Calculations on a Ga–Zn defect pair (Ga$_\text{As}$–Zn$_\text{Ga}$) in zinc-blende gallium arsenide in F-43m (charge 0, spin 1/2, about Cs symmetry, nucleus: As with 4 Ga at 2.45 to 2.46 Å, 4.02 Å from the atom with the most spin, mean of 2 alike) with r²SCAN on HSE06 geometries (remark: probably depends on the cell's size; the sign means little, as η is near 1) yield an eQV_zz/h at the ⁷⁵As nucleus of 16.8 MHz.